a Ge dangling bond with three Ge back-bonds in the near-interface region of Ge(001) covered by Al2O3 (0.6 Å into the Ge from interface 2, the lower (001) face of Ge against Al2O3, total charge 0, reaction: among the atoms of Ge• + HCl, a step that breaks O-Al, Al-Cl, O-H and Al-Cl and forms Ge-Cl, Ge-H and Al-O) was studied in HISS (remark: one path at one site in one model; a more direct path may be much lower; not checked against measurements), where its ETS relative to neutral DB + HCl(g) equals 1.71 eV.